DFT results

compound & space group & system & theory & result \\
\hline
NiAu$_4$Cu$_3$ & #47 & - & r2SCAN & DOS within ~0.2 eV of E$_F$ 0.421 states/eV per atom; Hill shear modulus 29.31 GPa; Hill-averaged Young's modulus 82.98 GPa; Poisson's ratio (Hill) 0.415; polycrystalline P-wave velocity 3.674 km/s; aggregate shear-wave velocity V$_S$ 1.398 km/s \\
CdPbTeO6 & P312 & - & MS-B86bl & DOS within ~0.2 eV of E$_F$ 0.294 states/eV per atom \\
indium & #223 & - & rVV10 & DOS within ~0.2 eV of E$_F$ 0.523 states/eV per atom \\
Pb$_2$SiGe$_2$ & #160 & lattice fixed to that of Sn$_2$SiGe$_2$ & TASK & DOS within ~0.2 eV of E$_F$ 0.144 states/eV per atom \\
La$_2$Fe$_3$ZnSb$_4$ & #115 & - & PBEsol & DOS within ~0.2 eV of E$_F$ 0.890 states/eV per atom; spin polarization ratio near the Fermi energy -33.62 %; largest atomic spin magnetic moment 2.284 μ_B \\
LuZnSn & #194 & - & PBEsol+U & DOS within ~0.2 eV of E$_F$ 0.416 states/eV per atom \\
Nb$_4$CrOsB$_4$ & #83 & - & PBEsol+SOC & DOS within ~0.2 eV of E$_F$ 0.493 states/eV per atom \\
CrMoRu6 & P-6m2 & - & r2SCAN & DOS within ~0.2 eV of E$_F$ 1.037 states/eV per atom \\
TaCoNi & #63 & - & HISS & DOS within ~0.2 eV of E$_F$ 0.364 states/eV per atom \\
Zn3N2 & Fmmm & -2.4% uniaxial strain along [001] & r2SCAN & DOS within ~0.2 eV of E$_F$ 0.052 states/eV per atom; strain energy 6.232 meV/atom; axial stress under uniaxial loading (tensile positive) -7.593 GPa \\
Ti$_4$AlC$_2$Se & #187 & - & GAM & DOS within ~0.2 eV of E$_F$ 0.254 states/eV per atom \\
TiPt$_2$S$_2$Se$_4$ & #164 & biaxial ε$_∥$ = -1%, (0001) plane & vdW-DF3-opt2 & DOS within ~0.2 eV of E$_F$ 0.282 states/eV per atom \\